Calculated properties

HSE06 predicts that the (100) surface of ZrNiGe (Pnma) (9.8 Å film) has a work function of 4.44 eV.
PBEsol+SOC gives a (100) slab of tetragonal Fe2O3Pr2Se2 (I4/mmm, no. 139) (3.9 Å slab) a work function of 4.19 eV.
PBEsol predicts that a (100) slab of tetragonal CuPt2Y (I4/mmm, no. 139) (10.2 Å slab) has a work function of 3.85 eV.
r2SCAN predicts that a (10-10) slab of hexagonal Hg2U (P6/mmm, no. 191) (8.8 Å slab) has a work function of 4.31 eV.
PBEsol gives a (001) film of Nb2Ru (thickness ~10 Å, Ta replacing the outermost Nb atoms) a work function of 4.25 eV.
PBEsol gives the (100) surface of In2Te (Cmcm) (6.5 Å film) a work function of 4.11 eV.
PBEsol predicts that a (010) slab of orthorhombic Sb4Se3Te3 (Immm, no. 71) (12.1 Å slab) has a work function of 4.26 eV.
revTPSS gives a (110) slab of cubic AlIrRuZr (F-43m, no. 216) (4.4 Å slab) a work function of 4.18 eV.
rev-vdW-DF2 predicts that the (110) surface of ScRh4 (I4/m) (8.6 Å film) has a work function of 5.05 eV.
r2SCAN+SOC gives a (101) slab of tetragonal Pt5Ru (P4/mmm, no. 123) (8.0 Å slab) a work function of 5.34 eV.
PBEsol gives a (010) film of AgIn5 (thickness ~13 Å, Pb replacing the outermost In atoms) a work function of 3.72 eV.
rMS-RPBEl predicts that the (100) surface of SrAu2Sn2 (P4/nmm) (4.6 Å film) has a work function of 3.29 eV.
HSE06 predicts that a (110) slab of tetragonal Cu2GaTi3 (P4/mmm, no. 123) (5.9 Å slab) has a work function of 3.92 eV.
PBEsol predicts that a (100) slab of tetragonal Al2Au2Sr (I4/mmm, no. 139) (4.3 Å slab) has a work function of 3.65 eV.
PBEsol predicts that a (001) slab of orthorhombic FeSb2 (iron diantimonide) (Pnnm, no. 58) (4.7 Å slab) has a work function of 4.22 eV.
r2SCAN gives a (010) slab of orthorhombic CrRu2 (Pnma, no. 62) (4.0 Å slab) (remark: doubtful) a work function of 4.64 eV.
HSE06 predicts that the (111) surface of Ir6Al2B (Fm-3m) (4.5 Å film) has a work function of 5.57 eV.
PBEsol gives a Nb atom occupying a Ti lattice site (next to 1 S and 5 Se) in a sheet of Hf3S4Se6Ti2 (1/4 substitution) a work function of 5.34 eV.
PBEsol predicts that a (10-10) slab of rhombohedral Pd5Sn (R32, no. 155) (4.2 Å slab) has a work function of 4.73 eV.
vdW-DF3-opt1 gives a (0001) slab of hexagonal Au3Cu3Ga (P6_3/m, no. 176) (11.2 Å slab) a work function of 5.26 eV.
HSE06 predicts that the (11-20) surface of AuIn2Sn2Sb (R-3m) (5.4 Å film) has a work function of 3.97 eV.
r2SCAN gives the (100) surface of TiCuGeSi (P4/nmm) (3.6 Å film) a work function of 4.06 eV.
HSE06 predicts that the (101) surface of La2PdGa10 (I4/mmm) (12.9 Å film) has a work function of 4.09 eV.
vdW-DF2 predicts that a (110) slab of tetragonal AgPdZn2 (P4/mmm, no. 123) (6.0 Å slab) has a work function of 4.28 eV.